Calculated properties

According to SevenNet-l3i5+D3(BJ) (machine-learned potential), geikielite (magnesium titanium trioxide) (-4.5% uniaxial strain along [0001], other dimensions held) has a strain-induced change in total energy of 17.26 meV/atom and a stress along the uniaxial loading direction (positive for tension) of -12.22 GPa. At the rMS-RPBEl level, lead tin sulfide (Pb2SnS3) [Pmmn] (+1% biaxial strain in the (001) plane, other dimensions held) shows a strain-induced change in total energy of 1.876 meV/atom and a mean biaxial stress (tension positive) of 1.173 GPa. According to DFT (LDA), ZnRhSi2 [P4/nmm] (+4.5% uniaxial strain along [010]) (remark: doubtful) has a strain-induced change in total energy of 7.998 meV/atom. At the EAM (force field) level, the Fe-Pd-Ni compound Fe2Pd2Ni3 [C2/m] (+0.8% biaxial strain in the (001) plane) shows a strain-induced change in total energy of 0.785 meV/atom and a mean biaxial stress (tension positive) of 1.242 GPa. According to DFT (PBEsol), PbCd2STe2 [Imm2] (+1.5% biaxial strain in the (001) plane, other dimensions held) has a strain-induced change in total energy of 3.814 meV/atom and a mean biaxial stress (tension positive) of 1.197 GPa. According to DFT (r2SCAN), alpha-cristobalite germanium(IV) oxide (-2% uniaxial strain along [100]) has a strain-induced change in total energy of 1.081 meV/atom and a stress along the uniaxial loading direction (positive for tension) of -0.870 GPa. At the GFN1-xTB (tight binding) level, Ge7Si [P-4m2] (-1% uniaxial strain along [100]) shows a strain-induced change in total energy of 0.688 meV/atom and a stress along the uniaxial loading direction (positive for tension) of -0.931 GPa. At the mBEEF level, silver mercury gallium telluride (AgHg2GaTe4) [I-42m] (-0.75% biaxial strain in the (001) plane) shows a strain-induced change in total energy of 0.449 meV/atom and a mean biaxial stress (tension positive) of -0.337 GPa. At the DFT (r2SCAN) level, La8As4Sb3P [I4/mmm] (+4.5% uniaxial strain along [001]) shows a strain-induced change in total energy of 23.07 meV/atom and a stress along the uniaxial loading direction (positive for tension) of 4.801 GPa. According to PET-OMat-S (machine-learned potential), FeCaOTe [P2_1/m] (+2% biaxial strain in the (001) plane) has a strain-induced change in total energy of 7.426 meV/atom and a mean biaxial stress (tension positive) of 2.518 GPa. At the DFT (PBEsol) level, Sn3Ge12Si [R3m] (+0.8% biaxial strain in the (0001) plane) shows a strain-induced change in total energy of 1.373 meV/atom and a mean biaxial stress (tension positive) of 1.084 GPa. According to DFT (r2SCAN), a sheet of FeCoPI (+2% biaxial strain in its plane) (remark: doubtful) has a strain-induced change in total energy of 8.574 meV/atom and a mean normal membrane stress (tension positive) of 1.931 N/m. According to PET-MAD-S 1.6+D3(BJ) (machine-learned potential), C4H10N4O2 [P2_1/c] (+1.8% shear strain between [010] and [001]) has a strain-induced change in total energy of 0.065 meV/atom and a shear stress of 0.144 GPa. According to DFT (r2SCAN), the Ca-Co compound Ca8Co [Fm-3m] (+1.5% uniaxial strain along [110], other dimensions held) has a strain-induced change in total energy of 1.022 meV/atom and a stress along the uniaxial loading direction (positive for tension) of 0.531 GPa. At the EAM (force field) level, the Ta-Co compound Ta3Co5 [Cmmm] (-3.6% uniaxial strain along [010]) (remark: doubtful: it relaxed to a cell whose proportions differ from the given one's by over 8%) shows a strain-induced change in total energy of 4.879 meV/atom and a stress along the uniaxial loading direction (positive for tension) of -3.298 GPa. According to MACE-MPA-0 (machine-learned potential), Ga2Se2Te [I4_1md] (-1% biaxial strain in the (100) plane) has a strain-induced change in total energy of 1.037 meV/atom and a mean biaxial stress (tension positive) of -0.558 GPa. At the PET-OMAD-S+D3(BJ) (machine-learned potential) level, Sr2SnO4 [P42/ncm] (-1% uniaxial strain along [001]) shows a strain-induced change in total energy of 0.717 meV/atom and a stress along the uniaxial loading direction (positive for tension) of -1.554 GPa. At the DFT (r2SCAN) level, AgLi3Sr4Te4F4 [I-42m] (-2% uniaxial strain along [110]) shows a strain-induced change in total energy of 2.216 meV/atom and a stress along the uniaxial loading direction (positive for tension) of -1.499 GPa. According to EAM (force field), the Zr-Al compound Zr5Al3 [I4/mcm] (-2.25% uniaxial strain along [001], other dimensions held) has a strain-induced change in total energy of 5.557 meV/atom and a stress along the uniaxial loading direction (positive for tension) of -3.801 GPa. At the DFT (r2SCAN) level, cadmium lead tin sulfide (Cd2Pb3Sn3S8) [Pmm2] (+1.5% uniaxial strain along [100]) shows a strain-induced change in total energy of 1.031 meV/atom and a stress along the uniaxial loading direction (positive for tension) of 0.949 GPa. At the PET-MAD-S 1.6 (machine-learned potential) level, strontium palladium lithium arsenide (Sr2PdLiAs2) [P-6m2] (+1% uniaxial strain along [010]) shows a strain-induced change in total energy of 0.491 meV/atom and a stress along the uniaxial loading direction (positive for tension) of 0.718 GPa. According to PET-OMat-S (machine-learned potential), magnesium zinc cobalt fluoride (Mg2ZnCoF8) [P-1] (+2.25% shear strain between [100] and [001]) has a strain-induced change in total energy of 1.280 meV/atom and a shear stress of 1.546 GPa. According to CHGNet 0.3.0+D3(BJ) (machine-learned potential), zinc cadmium selenide (ZnCdSe4) [P2_1/c] (+4.5% shear strain between [001] and [010]) has a strain-induced change in total energy of 0.865 meV/atom and a shear stress of 0.244 GPa. According to DFT (PBEsol), AuPTe [Cm] (+2.4% uniaxial strain along [010]) has a strain-induced change in total energy of 4.556 meV/atom and a stress along the uniaxial loading direction (positive for tension) of 2.741 GPa.